Calculated properties

[r²SCAN] Ga2AuCuS4 [I-4]: mh (∥ ab) = 1.3 m0, hole effective mass along c = 0.73 m0
[r²SCAN] InPt2MgLi4 [P-4m2]: spectral extent of optical hyperbolicity = 0.00 eV, average imaginary part of the interband relative permittivity (800–2500 nm) = 45
[HSE] SrScB2O6 [R-3]: calculated spin-resolved band gap (one channel) = 7.54 eV
[r²SCAN] Pt5Ni7 [Pmmm]: plasma frequency = 5.08 eV, square root of the mean-square Fermi velocity = 3.45 ×10⁵ m/s, ρ·λ = 8.50 ×10⁻¹⁶ Ω m², ħω_p,min = 4.80 eV, maximum plasma frequency = 5.45 eV, best-axis ρλ = 7.67 ×10⁻¹⁶ Ω m²
[r2SCAN+U] Mn3NiMgO8 [R-3m]: mh (∥ ab) = 3.6 m0, hole effective mass along c = 1.4 m0
[r²SCAN] Rh2CaB2 [Fddd]: real part of the relative permittivity at 633 nm = 10, imaginary part of the dielectric function at 633 nm = 18
[r²SCAN] Sr3Au6Ge2Si [P-3m1]: average imaginary part of the interband relative permittivity (800–2500 nm) = 14
[r²SCAN] ZnBa3Si3 [Imm2]: g(EF) = 0.21 per eV per atom
[r2SCAN+U] V4O5F7 [P1]: hole effective mass at 34° from the normal to the bc plane = 20 m0
[r²SCAN] Ti2Co2BiSb [Pm]: calculated smallest direct gap = 1.08 eV, bandgap calculated with spin–orbit coupling (SOC) = 1.05 eV
[r²SCAN] SrLa2Si6 [P6/mmm]: elastic stiffness C11 = 92.8 GPa, elastic stiffness C12 = 85.8 GPa, elastic stiffness C13 = 42.2 GPa, elastic stiffness C33 = 126 GPa, elastic stiffness C44 = 59.1 GPa
[r²SCAN] Al4NiHf [Cmcm]: interband imaginary permittivity ε″ at 3 eV = 19, interband imaginary permittivity ε″ at 5 eV = 9.8
[r2SCAN+U] TiCsP2O7 [P2_1/c]: electron effective mass m* = 9.40 m0
[r2SCAN+rVV10] NpTlCl5 [C2/c]: electron effective mass in a direction tilted 2 degrees from the c axis = 13 m0, effective mass of electrons at an angle of 2° to the normal of the (100) plane = 46 m0
[r²SCAN] Ir2Sr [Fd-3m]: modulus of the Ir atomic spin moment with SO coupling = 0.15 Bohr magnetons, total spin moment (SOC included) = 0.28 μB per formula unit
[r²SCAN] AlCo2YC [Cmcm]: average QTAIM charge of Y = 1.80 e, average QTAIM charge of Co = -1.04 e, average QTAIM charge of Al = 1.54 e, average QTAIM charge of C = -1.25 e
[r²SCAN] Ga3NiCo2 [P-3m1]: average QTAIM charge of Co = -0.26 e, average QTAIM charge of Ni = -0.41 e, average QTAIM charge of Ga = 0.31 e
[r²SCAN] ZnCo3Zr8 [C222]: plasma frequency = 2.13 eV, square root of the mean-square Fermi velocity = 1.72 ×10⁵ m/s, ρ·λ = 20.4 ×10⁻¹⁶ Ω m², ħω_p,min = 2.01 eV, maximum plasma frequency = 2.32 eV, best-axis ρλ = 17.6 ×10⁻¹⁶ Ω m²
[r²SCAN] Mo4W4V [Fmmm]: average QTAIM charge of V = 0.86 e, average QTAIM charge of W = -0.24 e, average QTAIM charge of Mo = 0.02 e
[r²SCAN] ZnPd9Mg2 [P4/mmm]: spectral reflectance R(λ) at 450 nm = 62 %, spectral reflectance R(λ) at 550 nm = 59 %, spectral reflectance R(λ) at 633 nm = 59 %, spectral reflectance R(λ) at 650 nm = 60 %
[r²SCAN] AlGa5La6 [Immm]: n(Ga 4p) per atom summed over filled states = 1.9, barycentre of the filled part of the Ga 4p band referenced to the Fermi energy = -1.41 eV, n(Al 3p) per atom summed over filled states = 1.9, barycentre of the filled part of the Al 3p band referenced to the Fermi energy = -1.42 eV
[r2SCAN+rVV10] SnMgRb2Te4 [I-42m]: size of the Mg NMR quadrupolar coupling CQ = 2.29 MHz, position of the highest-frequency peak in the magnesium NQR spectrum = 0.688 MHz, Vzz(Sn) = -1.58 ×10²¹ V/m², EFG asymmetry parameter η at the Sn site = 0.00, Vzz(Te) = 50.2 ×10²¹ V/m², EFG asymmetry parameter η at the Te site = 0.33
[r²SCAN] Ga4Ni2Co [I4/mmm]: cobalt 3d density of states at the Fermi energy per eV per cobalt atom = 0.76, nickel 3d density of states at the Fermi energy per eV per nickel atom = 0.37, gallium 4s density of states at the Fermi energy per eV per gallium atom = 0.035, gallium 4p density of states at the Fermi energy per eV per gallium atom = 0.24
[r2SCAN shifted to the HSE06 gap] potassium yttrium carbonate (KY(CO3)2) [C2/c]: n∞ = 1.63, electronic part of the relative permittivity (εel) = 2.67, n(589 nm) = 1.65, zero-frequency electronic birefringence Δn(0) = 0.123, birefringence at 589 nm = 0.129, νd = 61